ωB97M-V//r2SCAN+rVV10 run on SiOCH, modeled as methylated amorphous SiO2 with 2.8 Si-CH3 and 1.4 OH per nm², tetrakis(dimethylamido)zirconium adsorbed, 1.45 nm² cell (remark: not checked against measurements; one patch of a glass that a learned potential made; the slab may have a lower form) finished: molecular E_ads, negative for exothermic adsorption = -1.40 eV
r2SCAN+rVV10 run on pristine W(110), (cyclopentadienyl)tris(dimethylamido)hafnium adsorbed on a full inhibitor layer of 1-hexyne (bound by BuCCH → C6H9* + ½ H2; 5.4 per nm²), 1.48 nm² cell (remark: not checked against measurements) finished: molecular E_ads, negative for exothermic adsorption = -0.64 eV
rev-vdW-DF2//r2SCAN+rVV10 run on amorphous Si3N4 with 4.3 NH2 and 4.3 NH per nm², carrying the product of Mo(CO)6 → Mo(CO)5* + CO, H2 adsorbed, 1.16 nm² cell (remark: not checked against measurements; one patch of a glass that a learned potential made; the slab has a lower form) finished: molecular E_ads, negative for exothermic adsorption = -0.10 eV
r2SCAN+rVV10 run on pristine Ru(0001), tricarbonyl(1,3-cyclohexadiene)ruthenium adsorbed on a full inhibitor layer of (dimethylamino)trimethylsilane (bound by SiMe3(NMe2) → SiC5H14N* + ½ H2; 1.9 per nm²), 1.57 nm² cell (remark: not checked against measurements; it binds more strongly between the inhibitors) finished: molecular E_ads, negative for exothermic adsorption = -0.51 eV
HSE06-D3(BJ)//r2SCAN+rVV10 run on OH-terminated amorphous Al2O3 (7.2 OH nm⁻²), bis(ethylbenzene)molybdenum adsorbed on a full inhibitor layer of bis(dimethylamino)dimethylsilane (bound by SiMe2(NMe2)2 + H* → SiC4H12N* + C2H7N; 1.8 per nm²), 1.11 nm² cell (remark: not checked against measurements; crowded by its periodic images; one patch of a glass that a learned potential made; the slab has a lower form) finished: molecular E_ads, negative for exothermic adsorption = -0.88 eV
r2SCAN+rVV10 run on OH-terminated amorphous HfO2 (6.7 OH nm⁻²), PH3 adsorbed, 1.19 nm² cell (remark: not checked against measurements; one patch of a glass that a learned potential made) finished: molecular E_ads, negative for exothermic adsorption = -0.59 eV